Calculated properties

non-crystalline InGaZnO4 formed by cooling at 3 kelvin per picosecond, O atom (neighbours Ga at 1.79 Å (which has 4 O), Zn at 1.90 Å (4 O), In at 2.15 Å (6 O)), undefected host, quenched structure no. 5, broadening width 1 eV, energies corrected to reproduce the experimental peak in ZnO / r2SCAN with a full core hole (remark: not checked against measurements; a learned potential made the glass) / σ_peak (O K-edge absorption, 1st of 2 peaks) 1.17 Mb / O K-edge XAS peak cross-section (peak 2 of 2) 0.95 Mb